formula & symmetry & system & theory & average outward displacement of the defect's nearest neighbors [angstrom] & largest atomic shift in the host crystal [angstrom] \\
\hline
B2 AlRu & Pm-3m & neutral point defect V$_\text{Ru}$, 32-atom cell & PBE & 0.006 & 0.012 \\
GeO$_8$Sn$_3$ & Cmmm & neutral point defect V$_\text{Sn}$ (site 2 of 2), 24-atom cell & PBE & 0.110 & 0.170 \\
Si & - & neutral point defect V$_\text{Si}$, 32-atom cell & PBE & -0.092 & 0.092 \\
S$_4$TiZr & P-3m1 & neutral point defect Zr$_\text{Ti}$, 24-atom cell & r2SCAN+D3(BJ) & 0.093 & 0.093 \\
SSeZr & C2/m & neutral point defect S$_\text{Se}$, 36-atom cell & r2SCAN+D3(BJ) & -0.029 & 0.033 \\
AlN$_2$Sc & P4/mmm & neutral point defect V$_\text{Sc}$, 32-atom cell & PBEsol & 0.043 & 0.077 \\
alpha-AlLiO$_2$ & R-3m & neutral point defect V$_\text{O}$, 28-atom cell & PBEsol & 0.009 & 0.054 \\
Cu$_6$NbTaTe$_8$ & P-42m & neutral point defect V$_\text{Cu}$ (site 1 of 3), 32-atom cell & PBEsol & -0.057 & 0.061 \\